First-principles data

TbTiO₃Cl (space group C2/m, no. 12); r²SCAN (on a learned potential's structures, which DFT didn't relax again where its forces were small, with any size correction from that potential's own relaxations); diffusion barrier of interstitial hydrogen along the most favourable path 0.665 eV